| Formula | Symmetry | System | Theory | Remark | Result |
|---|---|---|---|---|---|
| MnPdO4 | P21/c | Ag substituting for Pd, 1 in 6 | PBEsol | doubtful: it relaxed to a cell whose proportions differ from the given one's by over 8% | net spin magnetic moment per cell 0.981 Bohr magnetons; highest spin moment of any atom 2.286 Bohr magnetons |
| hexagonal Sc6CuTe2 | P-62m | S incorporated on the Te sublattice (STe), 1 of 6 replaced | PET-OMat-S (machine-learned potential) | - | energy of substitution -0.3 eV |